DFT results

compound  space group  case  theory  remark  conduction band minimum below the vacuum level [eV]
BiSbSe2Te  R3m  sheet, 1 layer  r2SCAN+D3(BJ)  -  4.65
monoclinic Bi₂CaO₄  C2/m  (0 0 1) face, 18.3 Å slab  HSE06  -  3.15
trigonal scandium(III) selenide  P3̄m1  two-dimensional (2D) nanosheet, 3-layer stack  r2SCAN+D3(BJ)  -  5.00
monoclinic ordered Mg₀.₅Cd₀.₅Se  Cm  (0 1 0) face, 8.5 Å slab  r2SCAN  -  3.77
MgTiN2  R-3m  (11-20) surface, 10.5 Å film  r2SCAN+D3(BJ)-ATM  -  3.34
trigonal ordered AlP₀.₂₅As₀.₇₅  P3m1  (112̄0) face, 6.0 Å slab  HISS  -  4.23
monoclinic B₇N₄P₃  Cm  two-dimensional (2D) nanosheet, 2-layer stack  PBEsol+D3  doubtful  3.41
monoclinic CuScSrTe₃  P2₁/m  (0 1 0) face, 8.4 Å slab  HSEsol  -  3.31
monoclinic monocalcium aluminate  P2₁/m  (0 1 0) face, 3.8 Å slab  HSE06  -  1.28
rhombohedral ordered Mg₀.₂Cd₀.₈Se₀.₄Te₀.₆  R3m  (112̄0) face, 8.9 Å slab  SCAN  -  3.98
cubic lead polonide  Fm3̄m  (1 1 0) face, 9.3 Å slab  TASK  -  3.26
orthorhombic PbClBr  Pnma  (1 1 0) face, 5.9 Å slab  r2SCAN  -  3.04
orthorhombic LiKO  Cmce  (0 0 1) face, 9.6 Å slab  HSEsol  -  1.66
monoclinic RuPS  P2₁/c  (1 0 0) face, 10.7 Å slab  HISS+SOC  -  4.70
orthorhombic PdK₂S₂  Immm  (1 0 0) face, 7.2 Å slab  r2SCAN  -  2.34
Ba2SiO4  P21/m  (010) surface, 8.5 Å film  r2SCAN  -  1.44
orthorhombic ordered InSe₀.₅S₀.₅  Pmn2₁  (1 0 0) face, 10.1 Å slab  optB86b-vdW  -  4.36
orthorhombic silver tricyanomethanide  Ima2  two-dimensional (2D) nanosheet, 1L nanosheet  r2SCAN+D4  -  2.24
tetragonal HgSn₂S₃  I4/mmm  (1 1 0) face, 11.5 Å slab  vdW-DF-cx  -  4.04
monoclinic strontium carbonate  P2₁/m  (0 1 0) face, 5.1 Å slab  PBEsol  -  2.12
tetragonal ScTe₄  P4/mcc  (1 0 1) face, 9.7 Å slab  r2SCAN  -  4.83
rhombohedral ordered Sn₀.₈Ge₀.₂Te  R3̄m  (112̄0) face, 4.4 Å slab  HISS  -  3.69
hexagonal PdBaO₃  P6₃mc  (112̄0) face, 8.5 Å slab  r2SCAN+rVV10  -  3.96
monoclinic ordered In₀.₅Al₀.₅P₀.₅Sb₀.₅  Cc  (0 1 0) face, 8.5 Å slab  PBEsol  -  4.05